perovskite modification of NaTaO₃, (111) film, -2% epitaxial strain, P21/c structure
functional: LDA
remark: not checked against measurements
strain energy relative to the stress-free cell: 32.7 meV per formula unit
mean in-plane stress (positive if tensile): -5.0 GPa

Ruddlesden-Popper-type Sr₄Hf₃O₁₀, (001) film, 0% epitaxial strain, P21/c structure
functional: r2SCAN+rVV10
remark: not checked against measurements; the Ruddlesden-Popper cell can't hold tilts that may lower it
strain energy relative to the stress-free cell: 0.0 meV per formula unit
mean in-plane stress (positive if tensile): 0.0 GPa